Calculated properties

We ran HSE06 on r2SCAN+rVV10 geometries on the non-polar Pbcn phase of HfO2 (epitaxial constraint: polar phase (101), biaxial strain +1%, orientation chosen by lowest energy for this phase) (remark: not checked against measurements) and found that its highest occupied energy level vs. that of the ferroelectric Pca2_1 film, aligned on the anions is -0.24 eV and its conduction band edge relative to that of the polar Pca21 film, with levels aligned at the anions is 0.07 eV.